r2SCAN+rVV10 run on (NH₄)₂PO₂NH₂S (P1̄) finished: electron mass (at 23° from [101]) = 0.45 m_e, electron mass (at 16° from [110]) = 0.47 m_e, electron mass (at 12° from [1−1−1]) = 0.49 m_e
r2SCAN shifted to the HSE06 gap run on Pb2O3 (R-3c) finished: refractive index at long wavelengths = 2.63, electronic permittivity = 6.92, refractive index at 589 nm = 3.56, birefringence at long wavelengths = 0.154, birefringence at 589 nm = 0.812, onset of direct absorption at 1 per μm = 1.97 eV
r2SCAN+rVV10 run on BaSnOTe (Pnma) finished: bulk over shear modulus = 1.84, longitudinal sound speed = 3.24 km/s, transverse sound speed = 1.82 km/s, mean sound speed = 2.02 km/s, Debye temperature = 198 K, minimum lattice thermal conductivity = 0.42 W/(m K)
DFT-r2SCAN run on SrCu₄AsP₂ (P4/mmm) finished: mean interband ε2 from 800 to 2500 nm = 9.0
DFT-r2SCAN run on Zr₆Co₂Ir (Immm) finished: absorption of a small sphere in water (400 to 700 nm) = 12 μm²/μm³, absorption of a small sphere in water (700 to 1350 nm) = 3.9 μm²/μm³
DFT-r2SCAN run on Pd₅In₂Bi (I4/mmm) finished: density = 11.5 g/cm³
DFT-r2SCAN run on MgPd₁₄Bi (P4/mmm) finished: volume = 16 Å³ per atom
DFT-r2SCAN run on Ti₃Ni₂IrGa₃ (P6̄2m) finished: permittivity at 633 nm (ε1) = 15, permittivity at 633 nm (ε2) = 29
DFT-r2SCAN run on K2Ca3Si3O10 (C2/c) finished: shear modulus = 50.8 GPa, Young's modulus = 126 GPa, Poisson ratio = 0.24, density = 3.10 g/cm³, hydrostatic bulk modulus = 79.3 GPa, universal anisotropy index = 0.42
r2SCAN+U shifted to the HSE06 gap run on ZnMnF₆ (R3̄) finished: onset of direct absorption at 1 per μm = 4.94 eV, calculated onset above band gap = 0.12 eV, onset of direct absorption at 10 per μm = 5.09 eV, direct absorption at 589 nm = 0.00 per μm, efficiency of an ideal solar cell 0.5 μm thick by direct absorption = 0.0 %
DFT-r2SCAN run on Al₁₀Si₂O₁₉ (Cmc2₁) finished: volume = 11 Å³ per atom
DFT-r2SCAN run on Cs₂KCu₂F₇ (I4/mmm) finished: magnetic moment = 0.0 μB per atom